Computed values

Compound	Symmetry	System	Functional	Remark	Result	expt.
TiCuAl3	No. 156	-	DFT-PBEsol	-	electronic density of states near the Fermi level (within about 0.2 eV) 0.605 states/eV per atom; G_VRH 49.70 GPa; Hill-averaged Young's modulus 128.2 GPa; c11 164.2 GPa; c12 78.07 GPa; c13 57.68 GPa	-
Ge2STe3	Cm	+1.6% biaxial strain in the (001) plane	DFT (LDA)	doubtful: a label or description may not fit the structure that was computed; without LO-TO splitting	ω_max(Γ) 367 cm⁻¹	-
SrCaAl	No. 129	lattice parameters set to SrCaZn values	AM05	-	calculated band gap 0.00 eV	-
Sr2PdGe	Amm2	-	DFT-PBEsol	without LO-TO splitting	ω_max(Γ) 215 cm⁻¹	-
L21 NbRu2Al	-	under uniaxial strain of +0.8% in the [001] direction	DFT-HSE06	-	lowest ω_opt(Γ) (< 0 if imaginary) 207.0 cm⁻¹	-
CsMgSbBr6	P312	at 1.5 GPa	DFT-r2SCAN	-	density 3.883 g/cm^3; mean NN distance 2.764 Å; distance from antimony to the closest atom in its first coordination shell 2.798 Å; d_max from Sb to its first coordination shell 2.798 Å; ΔV/V_0 -9.851 %	-
AgGaCl3Br	No. 1	-	DFT-HSE06	without LO-TO splitting	ω_max(Γ) 361 cm⁻¹	-
scheelite-type CaMoO4	-	-	G0W0+BSE	-	ground-state direct-exciton binding energy 1.615 eV; spectral position of the lowest-energy bright exciton 4.606 eV; refractive index at 589 nm including excitonic effects 1.975	refractive index = 1.974 (powellite, tetragonal, at 589 nm)
In4NP2As	No. 25	-	DFT-HSE06	-	transverse sound velocity v_t of the polycrystalline aggregate 2.598 km/s; Debye temperature from elastic constants 302.2 K	-
YSc3O6	R-3	-	DFT-r2SCAN	-	lowest ω_opt(Γ) (< 0 if imaginary) 136.3 cm⁻¹; orientation-averaged phonon thermal conductivity at 300 K 9.740 W/(m·K); phonon thermal conductivity perpendicular to the c-axis at 300 K 11.03 W/(m·K); c-axis phonon thermal conductivity κ_ph at T = 300 K 7.166 W/(m·K); isotopically pure lattice thermal conductivity κ_pure at 300 K, averaged over x, y and z 9.742 W/(m·K)	-
NbTi2Ru	No. 123	-	DFT-r2SCAN	-	density 7.540 g/cm^3; mean NN distance 2.702 Å; a 3.075 Å; unit-cell edge length c 6.748 Å; Nb-site bond length averaged over the 12 nearest neighbours 2.933 Å	-
stannite Cu2ZnSiTe4	-	at 1.5 GPa	DFT-PBEsol	-	lowest ω_opt(Γ) (< 0 if imaginary) 49.49 cm⁻¹	-
Pt2PdAl	P4/mbm	-	mBEEF	-	average volume per atom 14.3 Å³ per atom	-
ordered Mg0.5Cd0.5O	No. 166	biaxial ε_∥ = +1.6%, (0001) plane	PBEsol+D3(BJ)	-	calculated minimum direct band gap 1.900 eV	-
Cu2AgZn	Pm	-	DFT-r2SCAN	-	formation energy from the elements 0.02 eV atom⁻¹	-
BeZnSi2Sb4	I-4	-	PET-MAD-S 1.6 (machine-learned potential)	-	lowest ω_opt(Γ) (< 0 if imaginary) 72.82 cm⁻¹	-
W2Ru3Al3	Amm2	-	DFT-HSE06	-	average volume per atom 14.2 Å³ per atom	-
Ag2MnSnSe4	No. 121	-	HISS	-	total magnetic moment per atom 0.62 μB/atom	-
Cu2HgIn2Se3S2	No. 8	-	BLYP	-	calculated band gap 0.00 eV	-
HgGa2S2Se2	No. 5	-	DFT-r2SCAN	-	orientationally averaged effective hole mass (harmonic average) 0.360 m_0	-
TiNiCuAl	No. 216	+1% biaxial strain in (001), no Poisson relaxation	DFT-r2SCAN	-	electronic density of states near the Fermi level (within about 0.2 eV) 0.492 states/eV per atom; average band velocity magnitude at E_F 3.264 10⁵ m/s; strain energy 2.825 meV per atom; mean in-plane normal stress in the tension-positive convention 3.391 GPa	-
AcSCl	No. 216	biaxial ε_∥ = -1%, (111) plane	BEEF-vdW	-	calculated minimum direct band gap 3.877 eV	-
ScNi2P2	No. 164	-	SCAN+rVV10	-	calculated band gap 0.00 eV	-
Lu3RhNi2	No. 123	-	AM05	-	calculated band gap 0.00 eV	-
Bi3SbS4Br4	P1	+1.2% biaxial strain in the (100) plane	SevenNet-0+D3(BJ) (machine-learned potential)	-	strain energy 1.057 meV per atom; mean in-plane normal stress in the tension-positive convention 0.508 GPa	-
CsInBr2	C2/c	-	PET-OMat-S (machine-learned potential)	doubtful: it relaxed to a cell whose proportions differ from the given one's by over 8%	formation energy from the elements -1.35 eV atom⁻¹	-
KAgH3	No. 139	-	RPA@r²SCAN	doubtful: it includes the strain energy of another functional's geometry	formation energy from the elements 0.08 eV atom⁻¹	-
Pb3Sn2SeTe4	No. 107	under uniaxial strain of -1.2% in the [100] direction	DFT-r2SCAN	-	strain energy 0.808 meV per atom; axial stress under uniaxial loading (tensile positive) -0.633 GPa	-
YZrB4	No. 191	-	HSE12	-	calculated band gap 0.00 eV	-
Be2Hg2SeS3	No. 6	-	optPBE-vdW	-	transverse sound velocity v_t of the polycrystalline aggregate 2.146 km/s; Debye temperature from elastic constants 259.5 K	-
MgHgZn2Te4	No. 156	biaxial ε_∥ = -3%, (0001) plane	DFT-PBEsol	without LO-TO splitting	ω_max(Γ) 287 cm⁻¹	-
Sr6Bi3IBr2	C2/m	+4.5% biaxial strain in the (001) plane	DFT-HSE06	-	a 8.844 Å; b-axis length 15.31 Å; unit-cell edge length c 7.847 Å; density 4.855 g/cm^3; mean NN distance 3.391 Å; distance from strontium to the closest atom in its first coordination shell 3.322 Å	-